DFT results

According to r²SCAN+SOC, V4MnFe3 [P4/mmm, tetragonal] has a magneto-crystalline anisotropy energy density K_MCA of -0.14 MJ/m³ and an E_MAE of -0.011 meV per magnetic atom.

At the r²SCAN+SOC level, Ti5CoZn4 [P4/mmm, tetragonal] shows a magneto-crystalline anisotropy energy density K_MCA of -0.11 MJ/m³.